Simulation summary

According to DFT (PBEsol), Fe5SiAs (space group P4/mmm) (-2% biaxial strain in the (001) plane) has a magnetic moment of 1.3 μB per atom.
At the TASK level, ordered InAl0.5Ga0.5BN3 (space group P1) (at 1.5 GPa) shows a theoretical bandgap of 2.6 eV.